DFT results

Ta4NbW [C2/m], (010)-plane biaxial strain: +1.6%; r2SCAN meta-GGA; lowest optical phonon at the zone centre (negative if imaginary) 105.3 cm⁻¹
W2Al [I4/mmm]; HSE06 hybrid DFT; lowest optical phonon at the zone centre (negative if imaginary) 133.5 cm⁻¹
ordered CaCu2Te1.5Se0.5 [Cm], under an applied pressure of 3 GPa; HSE06 hybrid DFT; lowest optical phonon at the zone centre (negative if imaginary) 40.70 cm⁻¹
manganese diboride [P6_3/mmc]; DFT (PBEsol); lowest optical phonon at the zone centre (negative if imaginary) 147.4 cm⁻¹
ordered Hg0.25Mg0.75Se0.25Te0.75 [P3m1]; DFT-LDA; lowest optical phonon at the zone centre (negative if imaginary) 20.05 cm⁻¹
TiNbVW [F-43m], at 1.5 GPa; r2SCAN meta-GGA; lowest optical phonon at the zone centre (negative if imaginary) 166.2 cm⁻¹
Ta2Cu [P2_1/m]; r2SCAN meta-GGA; lowest optical phonon at the zone centre (negative if imaginary) 65.35 cm⁻¹
ordered Ge0.7Si0.3 [R3m], (11-20)-plane biaxial strain: +1.6%; Tersoff (force field); lowest optical phonon at the zone centre (negative if imaginary) 65.43 cm⁻¹
InGa3N3As [P3m1], constrained to the InAl3N3As lattice; DFT (PBEsol); lowest optical phonon at the zone centre (negative if imaginary) 49.40 cm⁻¹
Hg4Zn4S7Se [P3m1]; r2SCAN meta-GGA; lowest optical phonon at the zone centre (negative if imaginary) 11.09 cm⁻¹
SrCu2O2 [I4_1/amd], under uniaxial strain of +1% in the [001] direction; DFT (PBEsol); lowest optical phonon at the zone centre (negative if imaginary) 51.31 cm⁻¹; mean lattice thermal conductivity at 300 K 2.473 W/(m K); lattice thermal conductivity across the c axis at 300 K 2.375 W/(m K); lattice thermal conductivity along the c axis at 300 K 2.668 W/(m K); mean lattice thermal conductivity at 300 K with a single isotope of each element 2.481 W/(m K)
Co2Al2Ge [P-3m1]; HSE06 hybrid DFT; lowest optical phonon at the zone centre (negative if imaginary) 164.5 cm⁻¹
Sn2HfSiO8 [Cmm2]; PET-OMAD-S (machine-learned potential); lowest optical phonon at the zone centre (negative if imaginary) 96.63 cm⁻¹; mean lattice thermal conductivity at 300 K 16.33 W/(m K); mean lattice thermal conductivity at 300 K with a single isotope of each element 16.67 W/(m K)
Nb3Mn [Cmmm]; HSE03; lowest optical phonon at the zone centre (negative if imaginary) 110.7 cm⁻¹
tungsten digermanide [I4/mmm], under uniaxial strain of -0.5% in the [110] direction; r2SCAN meta-GGA; lowest optical phonon at the zone centre (negative if imaginary) 167.1 cm⁻¹
Ba4P2O [Cmce], (001)-plane biaxial strain: +0.5%; r2SCAN meta-GGA; lowest optical phonon at the zone centre (negative if imaginary) -26.82 cm⁻¹